With r²SCAN, we obtain for tetragonal CuPt<sub>2</sub>Sc in I4/mmm, tetragonal a formation energy of -0.9 eV per atom. Calculations on orthorhombic Cu<sub>3</sub>MgSi<sub>2</sub> in Immm, orthorhombic with r²SCAN yield a formation energy of -0.1 eV per atom. Calculations on Ti2Rh3Al in P-3m1 with r²SCAN yield a formation energy of -1.0 eV per atom. Calculations on tetragonal GaCoHf<sub>4</sub> in P4/mcc, tetragonal with r²SCAN yield a formation energy of -0.3 eV per atom. Calculations on AgF in P-6m2 with r²SCAN yield a formation energy of -1.1 eV per atom. As measured, AgF (NaCl type, Fm-3m) has a formation enthalpy of -48.5 kcal/mol, or -1.05 eV/atom (298 K). Calculations on monoclinic Co<sub>3</sub>K<sub>4</sub>F<sub>12</sub> in C2/m, monoclinic with r2SCAN+U yield a formation energy of -2.6 eV per atom. With r²SCAN, we obtain for tetragonal InCeOSe<sub>2</sub> in P4/nmm, tetragonal a formation energy of -2.0 eV per atom. Calculations on Ti6PtAl2 in P-62m with r²SCAN yield a formation energy of -0.5 eV per atom. With r²SCAN, we obtain for EuNi5In in R-3m a formation energy of -0.2 eV per atom. Calculations on orthorhombic Li<sub>2</sub>VO<sub>6</sub>P in Pna2<sub>1</sub>, orthorhombic with r²SCAN yield a formation energy of -2.5 eV per atom. Calculations on trigonal Tc<sub>2</sub>H in P-3m1, trigonal with r²SCAN yield a formation energy of -0.1 eV per atom. Calculations on orthorhombic Pb<sub>3</sub>Pt<sub>3</sub>GdCe<sub>2</sub> in Amm2, orthorhombic with r²SCAN yield a formation energy of -0.9 eV per atom. With r²SCAN, we obtain for hexagonal AlIr<sub>3</sub>Hf<sub>2</sub> in P6<sub>3</sub>/mmc, hexagonal a formation energy of -1.0 eV per atom. With r²SCAN, we obtain for Pt4Sb in Imma a formation energy of -0.1 eV per atom. With r2SCAN+rVV10, we obtain for triclinic C<sub>26</sub>H<sub>26</sub>Cd<sub>2</sub>N<sub>4</sub>O<sub>10</sub> in P-1, triclinic a formation energy of -0.4 eV per atom. With r2SCAN+rVV10, we obtain for CsYS4 in P4/nbm a formation energy of -1.5 eV per atom. With r²SCAN, we obtain for Rb2LiAg3F12 in R-3 a formation energy of -1.9 eV per atom. With r2SCAN+rVV10, we obtain for tetragonal Ba<sub>2</sub>Sb<sub>2</sub>Te in I4/mmm, tetragonal a formation energy of -1.3 eV per atom. Calculations on triclinic C<sub>16</sub>H<sub>24</sub>N<sub>2</sub>NiO<sub>14</sub>S<sub>2</sub> in P-1, triclinic with r2SCAN+rVV10 yield a formation energy of -0.5 eV per atom. With r²SCAN, we obtain for monoclinic In<sub>3</sub>Pd<sub>2</sub>Sr<sub>4</sub> in C2/m, monoclinic a formation energy of -0.6 eV per atom. With r2SCAN+U, we obtain for orthorhombic AlCoCu<sub>2</sub>Sr<sub>2</sub>O<sub>7</sub> in Ima2, orthorhombic a formation energy of -2.1 eV per atom. Calculations on LiV2F10·2H2O in P1 with r2SCAN+U+rVV10 yield a formation energy of -2.4 eV per atom. Calculations on orthorhombic Ni<sub>4</sub>TiSc<sub>2</sub>Ge<sub>4</sub> in Immm, orthorhombic with r²SCAN yield a formation energy of -0.7 eV per atom. Calculations on tetragonal InPd<sub>2</sub>La<sub>2</sub> in P4/mbm, tetragonal with r²SCAN yield a formation energy of -0.9 eV per atom. Calculations on monoclinic C<sub>10</sub>H<sub>11</sub>NO<sub>8</sub>Zn in P2<sub>1</sub>, monoclinic with r2SCAN+rVV10 yield a formation energy of -0.7 eV per atom. Calculations on V4GaAl4 in I4/mmm with r²SCAN yield a formation energy of -0.2 eV per atom. Calculations on YAg3F6 in R-3c with r²SCAN yield a formation energy of -2.4 eV per atom. Calculations on tetragonal Ga<sub>6</sub>NiY in P4/mmm, tetragonal with r²SCAN yield a formation energy of -0.4 eV per atom. With r²SCAN, we obtain for monoclinic Hf<sub>4</sub>Ca<sub>3</sub>SrO<sub>12</sub> in Pm, monoclinic a formation energy of -3.6 eV per atom. With r²SCAN, we obtain for AgGa4Bi in C2/m a formation energy of 0.1 eV per atom. Calculations on orthorhombic Ru<sub>3</sub>Nb<sub>13</sub> in Amm2, orthorhombic with r²SCAN yield a formation energy of -0.2 eV per atom. With r²SCAN, we obtain for BaCrS3 in P63/mmc a formation energy of -1.4 eV per atom.